Computed values

| Formula | Theory | Shortest bond from adsorbate C to surface Rh [Å] | Shortest bond from adsorbate O to surface Rh [Å] | C-H bond length within the adsorbate [Å] | Longest C-C bond length within the adsorbate [Å] | C-O bond length within the adsorbate [Å] |
|---|---|---|---|---|---|---|
| CHCCHCO/Rh(111) adsorption system | rev-vdW-DF2 | 1.97 | 2.15 | 1.10 | 1.46 | 1.29 |